Simulation summary

HSE06 ΔSCF on r²SCAN+rVV10 geometries run on adsorbate-free wurtzite-type ZnO(101̄0), C atom (in C3H9Si; bonded to 3 H and Si; one of 3 alike) of the adsorbed product of the step SiMe3(NMe2) → SiMe3* + NMe2*, areal coverage of 0.75 per square nanometer (remark: not checked against measurements; the product may have lower forms) finished: shift in carbon 1s binding energy from its value for C bonded to 3 H and one Si in N,N-dimethyltrimethylsilylamine vapour = -0.19 eV
r²SCAN ΔSCF on r²SCAN+rVV10 geometries run on clean m-HfO₂(1̄11), surface Hf atom (bonded to 6 O, and to O of the adsorbate; 1.3 Å below the adsorbate-free surface's top heavy atom) beside intact adsorbed EtOH, areal coverage of 0.76 per square nanometer (remark: its lab check passed, but had no case like this; less sure for a transition metal in a compound) finished: Hf 4f7/2 relative binding energy (substrate line set to zero) = 0.07 eV, initial-state contribution to the Hf 4f7/2 core-level shift relative to the substrate peak = -0.03 eV, final-state (screening) contribution to the Hf 4f7/2 binding energy shift from the substrate line = 0.10 eV
r²SCAN run on monoclinic ZrO₂, space group P21/c, with Ti substituted on 12.5% of the cation sublattice, on a (001) polar-phase template at -2% epitaxial strain, in its own energetically favored orientation, one Zr₂₈Ti₄O₆₄ quasirandom configuration (remark: not checked against measurements) finished: shortest edge length of the pseudo-cubic unit cell = 4.929 Å, intermediate pseudocubic lattice parameter = 5.189 Å, largest pseudocubic lattice parameter = 5.339 Å
r²SCAN run on amorphous multicomponent oxide with In, Ga and Zn cations in a mole ratio of 2:1:1, O atom (bonded to 4 In; 2.93 Å from the defect) at interstitial H (charge -1; as a hydroxyl; nearest metals Zn at 2.3 Å, In at 2.6 Å, In at 2.7 Å, In at 3.0 Å and In at 3.0 Å) (remark: not checked against measurements; a learned potential made the glass; it may ionize in a larger cell; metals trap two of the electrons, and in HSE06 such forms are almost never as stable as charge +1; without the cell's charged background, about 0.2 eV higher per unit of positive charge; with the core hole its sign may differ) finished: initial-state O 1s core-level shift (CLS) from the mean O binding energy in the defect-free film = -0.04 eV, initial-state chemical shift of the O 1s XPS binding energy from the same atom's defect-free value = -0.11 eV
GGA-PBEsol run on polar orthorhombic (Pca21) ZrO₂ with Gd on 6.25% of the cation sites and F on 3.12% of the anion sites, fully relaxed at zero stress, one Zr₃₀Gd₂O₆₂F₂ special quasirandom structure, uniform switching path that exchanges the polar and spacer layers (remark: not checked against measurements) finished: ferroelectric switching barrier = 48.1 meV per formula unit, energy difference between the reversed and initial states at fixed dopant positions = 30.5 meV per formula unit, half the switched polarization along c = 50.3 μC/cm²
harmonic transition-state theory on optB88-vdW//rev-vdW-DF2 run on reaction Ru(cymene)(chd)* → Ru(cyclo[CH2CHCHCHCHCH])(cymene)* + H* on Ru(0001) precovered with 5.0 H per nm², 1.59 nm² cell, chd: 1,3-cyclohexadiene, cymene: p-cymene (remark: the same calculation in rev-vdW-DF2 missed its lab check on clean surfaces' barriers; the search may have missed a lower arrangement of the layer; any barrier to entering the layer is left out; may be too fast, as any rise to the separated fragments isn't counted) finished: log₁₀ of the reaction probability per gas-surface collision at 300 °C, without blocking by the layer = 0.0
r²SCAN+rVV10 + transition-state theory with a kT/h prefactor run on an O vacancy near the interface of amorphous HfO2 on amorphous In3GaZn2O8, 2.8 Å into the amorphous In3GaZn2O8 from interface 2, total charge 0, reaction: the O vacancy + H2 → 2 H on its cations (remark: one path at one site in one model; not checked against measurements) finished: log10(k_f/s⁻¹) with zero-point energy correction at 125 °C = 6.3, log10(k_f/s⁻¹) with zero-point energy correction at 400 °C = 9.2, log10 of the ZPE-corrected reverse rate constant in s⁻¹ at 125 °C = -1.1, log10 of the ZPE-corrected reverse rate constant in s⁻¹ at 400 °C = 4.9
B2GP-PLYP-D3(BJ)//ωB97X-D3(BJ) run on gas-phase dissociative electron attachment e⁻ + CH3CHFCH3 → iPr⁻ + F, parent molecule: 2-fluoropropane (remark: not checked against measurements) finished: minimum energy thermochemically required for the reaction at 0 K = 5.16 eV
r²SCAN run on amorphous multicomponent oxide with In, Ga and Zn cations in a mole ratio of 1:1:2, O atom (bonded to 1 In, 1 Ga and 2 Zn; 3.90 Å from the defect) at interstitial H (charge +1; as a hydroxyl; nearest metals Zn at 2.4 Å, Zn at 2.6 Å, Zn at 2.9 Å, In at 2.9 Å and In at 3.4 Å) (remark: such values missed their lab check; a learned potential made the glass) finished: ¹⁷O C_Q = 2.73 MHz, quadrupolar asymmetry = 0.44
r²SCAN+rVV10 run on amorphous Si₃N₄ with 4.3×10¹⁴ cm⁻² NH₂ and 4.3×10¹⁴ cm⁻² NH, reaction Mo(CO)6 → Mo(CO)5* + CO at a full inhibitor layer of butyltrihydroxysilane (bound by Si(nBu)(OH)3 + NH2* → SiC4H11O3* + NH3; 3.4 per nm²), surface cell area 1.16 nm² (remark: not checked against measurements; from a constrained structure, not a true saddle; its edge-sharing tetrahedra may be unusually reactive; one patch of a glass that a learned potential made; the slab has a lower form) finished: apparent activation energy relative to the separated reactants = 3.62 eV, activation energy from the adsorbed state = 4.11 eV, ΔE‡ shift of the TS level by the inhibitor (inhibited − uninhibited, best site on each) = 3.08 eV
HSE06 on r²SCAN geometries run on amorphous In-Ga-Zn oxide (In:Ga:Zn = 1:3:6), O atom (bonded to 4 Zn; 3.58 Å from the defect) at interstitial H (charge -1; as a hydroxyl; nearest metals Ga at 2.4 Å, Zn at 2.5 Å, Zn at 2.6 Å, Zn at 2.7 Å and Ga at 2.9 Å) (remark: such values missed their lab check; a learned potential made the glass; metals trap two of the electrons, and in HSE06 such forms are almost never as stable as charge +1; includes a lasting rearrangement of the glass) finished: ¹⁷O C_Q = 0.72 MHz
HSE06 on r²SCAN geometries run on amorphous InGaZnO4, O atom (bonded to 3 In; 3.34 Å from the defect) at an O vacancy (charge 0; the missing O was bonded to 1 In, 1 Ga and 1 Zn; nearest metals Ga at 1.7 Å, Zn at 1.8 Å, In at 2.4 Å, Zn at 3.2 Å and In at 3.4 Å) (remark: such values missed their lab check; a learned potential made the glass) finished: ¹⁷O C_Q = 5.21 MHz